Calculated properties

Within PBEsol, of the electrons alone, at long wavelengths, Li3NbO4 (Pmn21) is found to have an index of refraction (n) of 1.805 and a Δn of 0.073. Within r2SCAN, of the electrons alone, ilmenite AgSbO3 (R-3) is found to have an index of refraction (n) of 2.101 and a Δn of 0.042. orthorhombic BiNbO4 was studied in r2SCAN, of the electrons alone, at long wavelengths, where its index of refraction (n) equals 2.355 and its Δn equals 0.082. Within r2SCAN, of the electrons alone, C2LiO2 (C2/m, No. 12) is found to have an index of refraction (n) of 1.664 and a Δn of 0.307. M-Nb2O5 was studied in r2SCAN, of the electrons alone, at long wavelengths, where its index of refraction (n) equals 2.192 and its Δn equals 0.122. In experiments on Nb2O5 (B, C2/c), the refractive index is 2.64 (at 632.8 nm). F6Mg2NaRb (R3, No. 146) was studied in r2SCAN, of the electrons alone, at long wavelengths, where its index of refraction (n) equals 1.419 and its Δn equals 0.001. Within r2SCAN, of the electrons alone, at long wavelengths, O2ScTl (Pmmn, No. 59) is found to have an index of refraction (n) of 2.530 and a Δn of 0.288. B2Ba3N4 (Pnna, No. 52) was studied in r2SCAN, of the electrons alone, at long wavelengths, where its index of refraction (n) equals 2.693 and its Δn equals 0.069. ThZnPN (R-3m) was studied in PBEsol, of the electrons alone, at long wavelengths, where its index of refraction (n) equals 3.389 and its Δn equals 0.028. Within r2SCAN, of the electrons alone, at long wavelengths, BeGa2O4 (P21/m, No. 11) is found to have an index of refraction (n) of 1.774 and a Δn of 0.016. Within r2SCAN, of the electrons alone, at long wavelengths, BaK2O7Ta2 (I4/mmm, No. 139) is found to have an index of refraction (n) of 1.984 and a Δn of 0.135. Within r2SCAN, of the electrons alone, at long wavelengths, O2Sr (I4/mmm, No. 139) is found to have an index of refraction (n) of 1.761 and a Δn of 0.082. Within r2SCAN, of the electrons alone, KTaSe2 (P63/mmc) is found to have an index of refraction (n) of 3.271 and a Δn of 1.169. Within PBEsol, of the electrons alone, at long wavelengths, NaTaO3 (R3c) is found to have an index of refraction (n) of 2.268 and a Δn of 0.004. BLiO2 (Pca21, No. 29) was studied in r2SCAN, of the electrons alone, at long wavelengths, where its index of refraction (n) equals 1.611 and its Δn equals 0.085. Within r2SCAN, of the electrons alone, at long wavelengths, CdZrF6 (Fm-3m) is found to have an index of refraction (n) of 1.430 and a Δn of 0.000. Within r2SCAN, of the electrons alone, at long wavelengths, BeSnF4 (C2221) is found to have an index of refraction (n) of 1.572 and a Δn of 0.063. AlCsMo2O8 (P-3m1, No. 164) was studied in r2SCAN, of the electrons alone, at long wavelengths, where its index of refraction (n) equals 1.676 and its Δn equals 0.034. AlSe3Y (C2/m, No. 12) was studied in r2SCAN, of the electrons alone, at long wavelengths, where its index of refraction (n) equals 2.437 and its Δn equals 0.065. Within PBEsol, of the electrons alone, at long wavelengths, altaite (PbTe) is found to have an index of refraction (n) of 5.510 and a Δn of 0.000. Experiment gives PbTe (Fm-3m) a refractive index of 5.64 (infrared). O-form O5P2 was studied in r2SCAN, of the electrons alone, at long wavelengths, where its index of refraction (n) equals 1.560 and its Δn equals 0.045. Experiment gives it a refractive index of 1.578 (O-form, orthorhombic, at 589 nm, middle principal value) and a size of the birefringence of 0.044 (orthorhombic (metastable)). Within r2SCAN, of the electrons alone, at long wavelengths, LuN2Nb (P63/mmc, No. 194) is found to have an index of refraction (n) of 4.350 and a Δn of 0.875. F3KSn (Imm2, No. 44) was studied in r2SCAN, of the electrons alone, at long wavelengths, where its index of refraction (n) equals 1.600 and its Δn equals 0.069. Cs2F15Hf2Ta (P4/m, No. 83) was studied in r2SCAN, of the electrons alone, at long wavelengths, where its index of refraction (n) equals 1.344 and its Δn equals 0.014. Within r2SCAN, of the electrons alone, at long wavelengths, Li4Na5S12Ta3 (I-42m, No. 121) is found to have an index of refraction (n) of 1.917 and a Δn of 0.017. Li3O6SbTi (C2, No. 5) was studied in r2SCAN, of the electrons alone, at long wavelengths, where its index of refraction (n) equals 1.949 and its Δn equals 0.323. Cs2WO4 (P-3m1) was studied in r2SCAN, of the electrons alone, at long wavelengths, where its index of refraction (n) equals 1.628 and its Δn equals 0.015. CsCuHfS3 (Cmcm, No. 63) was studied in r2SCAN, of the electrons alone, where its index of refraction (n) equals 2.522. Within r2SCAN, of the electrons alone, at long wavelengths, Rb2WMo2O10 (P212121) is found to have an index of refraction (n) of 1.840 and a Δn of 0.227. GeO4SrZn (I-4, No. 82) was studied in r2SCAN, of the electrons alone, at long wavelengths, where its index of refraction (n) equals 1.787 and its Δn equals 0.025. Within r2SCAN, of the electrons alone, Be2SiS4 (I-42m) is found to have an index of refraction (n) of 2.272 and a Δn of 0.049. Within r2SCAN, of the electrons alone, at long wavelengths, F6Na2Ni (P321, No. 150) is found to have an index of refraction (n) of 1.510 and a Δn of 0.030.